PBEsol predicts that AuGa$_4$Zn [Pmn2$_1$] (remark: doubtful: the average over energy may be far from the value at the Fermi level itself, and can even change the other way) has a density of states within about 0.4 eV of the Fermi level of 0.318 states/eV per atom. r²SCAN+rVV10 predicts that CoI$_2$ [P$\bar{3}$m1] has a net magnetic moment of 0.91 μB per atom.